1. fcc Ir grain boundary (Σ13, symmetric tilt, rotation axis [001], GB plane (510)): r²SCAN site-to-nucleus distance of the largest interstitial site 2.37 Å
2. Σ33 (714)[11-2] symmetric tilt grain boundary in rock-salt TiN: r²SCAN site-to-nucleus distance of the largest interstitial site 2.15 Å
3. Σ17 (334)[1-10] STGB in CsCl-type NiAl: r²SCAN site-to-nucleus distance of the largest interstitial site 2.05 Å
4. the asymmetric 33.6° grain boundary (-2 -13 5)/(-3 -3 2) (Σ33) in fcc Rh: r²SCAN site-to-nucleus distance of the largest interstitial site 2.17 Å
5. Σ = 19 (532) symmetrical tilt boundary about the [-111] axis in b.c.c. Mo: r²SCAN site-to-nucleus distance of the largest interstitial site 2.05 Å
6. Σ37 (610)[001] symmetric tilt grain boundary in diamond-cubic Si: r²SCAN site-to-nucleus distance of the largest interstitial site 2.78 Å
7. the (332)[1-10] symmetric tilt grain boundary in C11b MoSi2: r²SCAN site-to-nucleus distance of the largest interstitial site 2.12 Å
8. Σ3 (44-5)/(-2-27)[1-10] asymmetric tilt grain boundary in fcc Cu: r²SCAN site-to-nucleus distance of the largest interstitial site 1.92 Å
9. Σ83 (735)[11-2] symmetric tilt grain boundary in rock-salt HfN: r²SCAN site-to-nucleus distance of the largest interstitial site 2.55 Å
10. Σ9 (552)/(-1-12)[1-10] asymmetric tilt grain boundary in CsCl-type RuAl: r²SCAN site-to-nucleus distance of the largest interstitial site 2.15 Å
11. Σ67(337)[1-10] symmetric tilt boundary in an fcc Au bicrystal: r²SCAN (remark: a lower structure may exist; may depend on the cell's size) site-to-nucleus distance of the largest interstitial site 2.24 Å
12. (103) twin boundary in m-HfO2: r²SCAN (remark: a lower structure may exist; may depend on the cell's size) site-to-nucleus distance of the largest interstitial site 2.41 Å
13. Σ43 (761)[-111] symmetric tilt grain boundary in bcc Ta: r²SCAN (remark: may depend on the cell's size) site-to-nucleus distance of the largest interstitial site 1.99 Å
14. the Σ11 (113)[1-10] symmetric tilt grain boundary in CsCl-type IrAl: r²SCAN site-to-nucleus distance of the largest interstitial site 2.13 Å
15. (301)[010] STGB in C11b WSi2: r²SCAN site-to-nucleus distance of the largest interstitial site 2.10 Å